First-principles data

[DFT (PBEsol)] thiospinel iron thiochromite, neutral sulfur interstitial (S_i), 28 atoms per supercell: density of states N(E) averaged over approximately EF ± 0.4 eV = 0.629 states/eV per atom, spin polarisation in the vicinity of the Fermi level = 46.30 %, cell spin magnetic moment = 8.008 Bohr magnetons, highest spin moment of any atom = 2.641 Bohr magnetons
[optB86b-vdW] Ni11Ge2Te4 in #99, sulfur substitutional on tellurium (S_Te) (site 4 of 4), x_S = 25%: density of states N(E) averaged over approximately EF ± 0.4 eV = 0.643 states/eV per atom